Simulation summary

Mg₅CrNi₂O₈ (#123)
functional: r2SCAN
N(E) within ~0.4 eV of E_F: 0.147 states/eV per atom
spin polarisation near the Fermi level: -53.81 %
largest local magnetic moment (spin contribution): 3.098 μB

double perovskite Ba₂NiMoO₆ (#225)
functional: sX-LDA
calculated band gap: 3.4 eV

C₁₄H₄Se₁₂ (#4), same cell size and shape as C₁₄H₄S₁₂
functional: LDA
calculated band gap: 0.8 eV

Na₂TlAsO₄ (#121), same cell size and shape as Na₂TlPO₄
functional: LAK
calculated minimum direct band gap: 3.854 eV

Hf2NbAl (Cmcm), -3% uniaxial strain along [001]
functional: rev-vdW-DF2
N(E) within ~0.2 eV of E_F: 0.841 states/eV per atom

Hf₃O (#163)
functional: MS-B86bl
N(E) within ~0.4 eV of E_F: 0.404 states/eV per atom

Zn₆S₃SeTe₂ (#8)
functional: PBEsol
average nearest-neighbor distance at the 4-coordinate Zn site: 2.449 Å

TaMnRh₂ (#123)
functional: r2SCAN
volume per atom: 15 Å³ per atom

ZrTaV₄ (#8)
functional: r2SCAN
unit cell dimension a: 10.34 Å
unit-cell parameter b: 10.13 Å
length of lattice vector c: 8.732 Å
density: 8.400 g/cm^3
average nearest-neighbor distance: 2.628 Å
cell angle beta (conventional cell): 124.6 degrees

CaInAlSe4 (I-4), +2% biaxial strain in the (100) plane, other dimensions held
functional: OFR2
remark: doubtful
m_h* (harmonic average over directions): 1.265 m0

V₃SnO₈ (#3)
functional: LDA
remark: doubtful: it includes the strain energy of another functional's geometry
formation energy per atom: -2.6 eV per atom

CO₂ (#60), at a pressure of 3 GPa
functional: HSE06+D3
average electron effective mass: 0.72 m0

Ta2Nb3 (I4/mmm), on the lattice of Ta2Mo3
functional: PBEsol
elastic stiffness c33: 361.3 GPa
elastic stiffness c44: 46.33 GPa
Poisson's ratio (Hill): 0.402
polycrystalline longitudinal sound velocity: 5.024 km s⁻¹
transverse elastic wave velocity in the polycrystal: 2.030 km s⁻¹
elastic-constant Debye temperature T_D: 271.0 K
experiment: unstrained Nb0.6Ta0.4 (alloy, Im-3m): Debye temperature = 260 K

FeZr2Ga2 (P4/mbm)
functional: PBEsol
N(E) within ~0.2 eV of E_F: 0.684 states/eV per atom
spin polarisation near the Fermi level: -15.60 %
largest local magnetic moment (spin contribution): 1.776 μB

Sn8GePb7 (P-4), -0.8% biaxial strain in the (110) plane
functional: r2SCAN
volume per atom: 37 Å³ per atom

La₂BiTe (#67)
functional: PET-OMat-S (machine-learned potential)
bulk modulus B: 49 GPa